Zr2Co2Pb [Cmmm, orthorhombic] by DFT-r2SCAN → magnetic moment 0.00 Bohr magnetons per atom
LiLa2VO6 [P21/c, monoclinic] by DFT-PBE → magnetic moment 0.00 Bohr magnetons per atom
Cs2Fe(SO4)2 [C2/m, monoclinic] by DFT-r2SCAN → magnetic moment 0.00 Bohr magnetons per atom
TaV2O6 [P42/mnm] by r2SCAN+rVV10 → magnetic moment 0.33 Bohr magnetons per atom
RbCr2F6 [C2] by r2SCAN+U → magnetic moment 0.00 Bohr magnetons per atom
SrEuAs [I4/mmm] by DFT-r2SCAN → magnetic moment 2.54 Bohr magnetons per atom
K2Ag2TiS4 [P42/mcm, tetragonal] by DFT-r2SCAN → magnetic moment 0.00 Bohr magnetons per atom
MoIrSi [Pnma] by DFT-PBE → magnetic moment 0.00 Bohr magnetons per atom
GdIrPt [Imma, orthorhombic] by DFT-r2SCAN → magnetic moment 2.38 Bohr magnetons per atom
ThPa2Hf2P5 [P63/mmc, hexagonal] by DFT-r2SCAN → magnetic moment 0.00 Bohr magnetons per atom
manganese orthosilicate (Mn2SiO4) [I-42m, tetragonal] by r2SCAN+U → magnetic moment 0.00 Bohr magnetons per atom
CaSnGeO5 [C2/c] by r2SCANh → magnetic moment 0.00 Bohr magnetons per atom
BaTlGeH [P3m1, trigonal] by DFT-HSE06 → magnetic moment 0.00 Bohr magnetons per atom
cubic sodium selenoantimonate by DFT-PBE → magnetic moment 0.00 Bohr magnetons per atom
TlMnZrF7 [Cmcm] by DFT-PBE → magnetic moment 0.00 Bohr magnetons per atom
LiEuBr3 [Pnma, orthorhombic] by DFT-r2SCAN (remark: the magnetic order is undecided) → magnetic moment 1.40 Bohr magnetons per atom
lithium thioantimonate (Li3SbS4) [R3c, rhombohedral] by DFT-PBEsol → magnetic moment 0.00 Bohr magnetons per atom
cesium dicyanamide (CsC2N3) [R3, rhombohedral] by DFT-r2SCAN → magnetic moment 0.00 Bohr magnetons per atom
RbCrCl3 [I4/mcm, tetragonal] by r2SCAN+U+rVV10 → magnetic moment 0.80 Bohr magnetons per atom
Janus PtSeS [P3m1, trigonal] by vdW-DF3-opt2 → magnetic moment 0.00 Bohr magnetons per atom
W3MnB4 [Imm2, orthorhombic] by DFT-PBEsol → magnetic moment 0.00 Bohr magnetons per atom
CsCrF6 [R3m] by r2SCAN+U (remark: the magnetic order is undecided) → magnetic moment 0.12 Bohr magnetons per atom
Cs3NiO4 [P21/m, monoclinic] by DFT-r2SCAN → magnetic moment 0.00 Bohr magnetons per atom
pyrochlore Lu2Ru2O7 by DFT-r2SCAN (remark: the magnetic order is undecided) → magnetic moment 0.00 Bohr magnetons per atom
FeWCl6 [C2/c, monoclinic] by r2SCAN+U+rVV10 (remark: the magnetic order is undecided) → magnetic moment 0.25 Bohr magnetons per atom
ZrIrSi [Pnma, orthorhombic] by DFT-r2SCAN → magnetic moment 0.00 Bohr magnetons per atom
YCoC [P42/mmc, tetragonal] by DFT-PBE → magnetic moment 0.00 Bohr magnetons per atom
AgMgO2 [I4/mcm] by DFT-r2SCAN → magnetic moment 0.00 Bohr magnetons per atom
Ba2AuScO4 [P4/mmm] by DFT-r2SCAN → magnetic moment 0.00 Bohr magnetons per atom
LuScNi2 [Fm-3m] by DFT-r2SCAN → magnetic moment 0.00 Bohr magnetons per atom
LaMn6GaGe5 [Cm, monoclinic] by DFT-r2SCAN → magnetic moment 0.00 Bohr magnetons per atom
BaLaF5 [C2/c, monoclinic] by r2SCAN+rVV10 → magnetic moment 0.00 Bohr magnetons per atom